Calculated properties

Q: What does HSE03 give for ordered Si₀.₅Ge₀.₅ (No. 166)?
A: The computed minimum direct energy gap is 1.139 eV.